Calculated properties

Pt3PdLi4H4 (No. 123)
functional: vdW-DF-cx
formation energy: -0.41 eV/atom

La2AcNpO8 (C2/c)
functional: DFT (r2SCAN)
formation energy: -3.44 eV/atom

Na8S3 (No. 166)
functional: DFT-PBEsol
formation energy: -0.83 eV/atom

Mg3SiO4F2 (No. 62)
functional: DFT (r2SCAN)
formation energy: -3.32 eV/atom

rocksalt muriate of potash (No. 225)
functional: hybrid DFT (HSE06)
formation energy: -2.09 eV/atom
experimental value: formation enthalpy = -105.7 kcal/mol (298 K)

AgCsO2 (No. 63)
functional: r2SCAN+rVV10
formation energy: -0.79 eV/atom

PbBiO2Cl (Cmcm)
functional: hybrid DFT (HSE06)
formation energy: -1.24 eV/atom

SrTe2O6 (No. 46)
functional: DFT (r2SCAN)
formation energy: -1.58 eV/atom

InAgP2Se6 (No. 146)
functional: rev-vdW-DF2
formation energy: -0.20 eV/atom

Rb2CN2 (rubidium cyanamide) (No. 12)
functional: r2SCAN+rVV10
formation energy: -0.60 eV/atom

bulk Janus 2H-molybdenum sulfoselenide
functional: rev-vdW-DF2
formation energy: -0.81 eV/atom

LiNaSb2Te4 (No. 166)
functional: DFT (r2SCAN)
formation energy: -0.52 eV/atom

Bi2CdPdO6 (R3)
functional: vdW-DF3-opt2
formation energy: -1.08 eV/atom

LuCuHgSe3 (P63mc)
functional: DFT-PBE
formation energy: -0.81 eV/atom

CeNH (P4/nmm)
functional: r2SCAN+rVV10
formation energy: -1.19 eV/atom

Na3MoO3N (Cm)
functional: r2SCAN+rVV10
formation energy: -1.71 eV/atom